HSE06 run on interstitial H near the interface of pseudomorphic Al0.5Ga0.5N on GaN(0001), 6.3 Å into the Al0.5Ga0.5N from interface 1, the Ga face, (0001), of GaN against Al0.5Ga0.5N, bonded to 1 Ga + 1 N at charge +1, bonded to 2 Al + 1 Ga at charge -1 (remark: one site in one model; the H stays a proton, with its electrons on the stack's own atoms; its depth differs with its charge; this method missed its lab check) finished: effective U for charge state 0 = -1.76 eV